Calculated properties

clean (2×1)-reconstructed Si0.5Ge0.5(001) under −2.0% epitaxial strain, matched to Si, reaction S (adatom) + Si (top layer) → S (top layer) + Si (adatom) (an adatom's exchange into the top layer), in-plane supercell area 2.36 nm² by RPBE//r2SCAN+rVV10 (remark: not checked against measurements; one random arrangement of the alloy) => reaction energy 0.43 eV
the reaction CH3CH2OH* → CH3CH2O* + H* on Mo(110) precovered with 10.7 CO per nm², 1.12 nm² cell by RPBE//rev-vdW-DF2 (remark: any barrier to entering the layer is left out) => energy of the transition state relative to the gas-phase reactant 1.67 eV
a single Mn adatom on Au(111) under 3% of biaxial tension by transition-state theory on PBEsol with r2SCAN+rVV10's prefactor (remark: not checked against measurements) => rate per path of hopping in the easiest direction (25 °C) 1.4e+11 s⁻¹
pristine Ru(10-10), ordered monolayer of the amine C12H27N (R-NH2 → RNH2*, R = dodecyl), 3.49 × 10¹⁴ molecules/cm², 2 per cell by r2SCAN+rVV10 on rev-vdW-DF2 geometries (remark: this kind of calculation missed its lab check; such changes were mostly too negative) => change in work function on coating -2.34 eV
a-InGaZnO (In:Ga:Zn = 2:1:1), In atom (with a share of the trapped electrons; neighbours O at 2.11, 2.12, 2.13 and 2.18 Å; nearest metal Zn at 2.83 Å; 2.09 Å from the defect) at an O vacancy (charge 0; the missing O was bonded to 3 In and 1 Zn; nearest metals Zn at 1.5 Å, In at 2.1 Å, In at 2.1 Å, In at 2.6 Å and In at 3.5 Å) by LAK ΔSCF on r2SCAN geometries (remark: not checked against measurements; a learned potential made the glass; it may ionize in a larger cell) => core-level In 3d binding-energy shift (relative to its element's mean in the defect-free film) -0.68 eV
2H-MoS2, H_i-Re_Mo pair, 2H polytype, at the measured lattice, charge 0, Cs symmetry, local vibrational mode: the 3rd highest of 3, a bend or wag of H across its bond to S by PBEsol => harmonic wavenumber 670 cm-1
β-Ga2O3, Mg_Ga-Ca_Ga pair, lowest-energy structure taken separately for each charge by DD-r2SCAN (remark: the pair may not be bound; not checked against measurements) => relaxation volume (charge -1, Fermi level at the valence band top) 16.8 Å³, relaxation volume (charge -1, Fermi level at the conduction band bottom) 9.7 Å³
P42/nmc-phase Hf0.25Zr0.75O2 whose cation sites are 12.5% Sc and whose O sites are 3.12% vacant, the vacancies compensating the dopant, zero pressure, one Zr21Hf7Sc4O62 SQS by HSE06 on r2SCAN+rVV10 geometries (remark: not checked against measurements) => calculated band gap (counting any defect levels) 5.7 eV
HfZrO4 in Pc, Mg on Hf's site next to a vacancy of O, on the O site with 2 Hf + 1 Zr neighbours at a mean 2.11 Å, net spin 1 μB at charge -1 and 0 μB at charge -2, in a metastable form at charge -2 by HSE06 (remark: such energies were too low in their lab check) => vertical photoionization energy (electron release from charge -2) 1.80 eV
amorphous In-Ga-Zn oxide (In:Ga:Zn = 2:1:2), Zn atom (bonded to 4 O; 3.28 Å from the defect) at an O vacancy with one H 3.5 Å away (charge -1; as H on metal; the missing O was bonded to 1 In, 1 Ga and 1 Zn; the metals nearest to the vacant site are Zn at 1.7 Å, In at 1.9 Å, In at 2.4 Å, Zn at 3.3 Å and In at 3.4 Å) by r2SCAN (remark: not checked against measurements; a learned potential made the glass; it may ionize in a larger cell; metals trap two of the electrons, and in HSE06 such forms are almost never as stable as charge +1; without the cell's charged background, about 0.2 eV higher per unit of positive charge; with the core hole its sign may differ) => initial-state Zn 1s binding-energy shift (relative to its element's mean in the defect-free film) 0.18 eV, initial-state Zn 1s binding-energy shift (relative to the same atom without the defect) 0.01 eV
a-InGaZnO (In:Ga:Zn = 3:1:2), O atom (bonded to 2 In and 1 Ga; 3.22 Å from the defect) at an O vacancy holding two H (charge +2; as one H on metal and a hydroxyl; the missing O was bonded to 1 In and 2 Zn; nearest metals Zn at 1.9 Å, Zn at 2.0 Å, In at 2.1 Å, In at 3.3 Å and Ga at 3.4 Å) by r2SCAN (remark: such values missed their lab check; a learned potential made the glass) => quadrupole coupling C_Q of ¹⁷O 4.76 MHz, field-gradient asymmetry η 0.17
gaseous BH2(CF3), name: (trifluoromethyl)borane by binary-encounter-Bethe (BEB) theory on G0W0 levels//ωB97X-D3(BJ) (remark: not checked against measurements) => electron energy at the peak of the ionization cross section 104 eV
baddeleyite-type HfO2, Cu_i-Mg_Hf pair, defect charge of -3 by r2SCAN (remark: such values missed their lab check, which had only other elements) => initial-state Hf 4f binding-energy shift from the perfect crystal (one atom 3.1 Å from the defect's centre) -1.05 eV, initial-state Hf 4f binding-energy shift from the perfect crystal (one atom 3.3 Å from the defect's centre) -0.51 eV, initial-state Hf 4f binding-energy shift from the perfect crystal (one atom 3.6 Å from the defect's centre) -1.02 eV
gas-phase dissociative ionization e⁻ + ZrCl(NMe2)2 → ZrCl(NMe2) + NMe2⁺ (rearranged) + 2 e⁻ by r2SCAN-D4//ωB97X-D3(BJ) (remark: not checked against measurements; a ground state's spin is unsure) => thermochemical threshold energy at 0 K 9.81 eV
(0001) surface of β-Si3N4 terminated by NH2 (6.0 nm⁻²) and NH (6.0 nm⁻²), etch step (*N)2(*NH)SiF + HCl(g) + NH3(g) → (*N)2SiClF···*NH2 + NH3(g) (HCl adding across the Si-N back bond (to *NH), with NH3 as the proton's relay), A_cell = 1.50 nm² by HSE06-D3(BJ)//r2SCAN+rVV10 with a CCSD(T) cluster correction (remark: r2SCAN+rVV10 missed its lab check on barriers; a higher saddle may lie on the way; a proton is already shared or passed in the adsorbed state; the saddle covers only a later part of the step) => activation barrier (from the adsorbed state) 3.04 eV
HfC in Fm-3m, No. 225, [110] tensile deformation with full transverse and shear relaxation by r2SCAN (remark: not checked against measurements; approximate; only a few wavevectors were tested) => true stress at the first instability (by a soft phonon) 48.3 GPa, engineering tensile strain at the first instability 15.1 %